First-principles data

We ran PBEsol on the band of the symmetric Si-H stretch of SiH2 bonded to Cl and Si (one mode per cell) at the reacting site after the step SiH2Cl2(g) → SiH2Cl* + Cl* (at an adatom and the nearest rest atom (bare Si and bare Si)) on clean Si(111)-2×2 with adatoms (1.5 nm² supercell) (remark: the product may have lower forms) and found that its average bond length for the stretching mode is 1.498 Å.
We ran r2SCAN+rVV10 on the band of the O-H stretch of OH bonded to Si (one mode per cell) at the reacting site after the step O-H* + (O)2HfCl2* → (O)3HfCl* + HCl (earlier: HfCl4 binds at O-H and loses Cl as HCl, then the grafted group loses Cl as HCl to another O-H) on a-SiO₂ with 4.1 surface OH sites per nm² (1.5 nm² supercell) (remark: one small patch, and a learned potential made the glass; the product may have lower forms) and found that its average bond length for the stretching mode is 0.959 Å and its Cartesian harmonic force constant k coupling the two atoms along their bond is 50.8 eV/Å².